Computed values

When a Ga atom (bonded to 4 O; 2.76 Å from the defect) at an O vacancy holding two H (charge 0; as two H on metals; the missing O was bonded to 3 In and 1 Zn; nearest metals Zn at 1.9 Å, In at 2.2 Å, In at 2.2 Å, In at 2.3 Å and Zn at 3.0 Å) in amorphous InGaZnO4 is calculated with r2SCAN (remark: not checked against measurements; a learned potential made the glass; with the core hole its sign may differ), the Ga 1s XPS binding energy shift (initial-state approximation) referenced to the mean of all Ga sites in the defect-free film is 0.14 eV and the initial-state ΔBE(Ga 1s) vs. the same atom without the defect is 0.14 eV.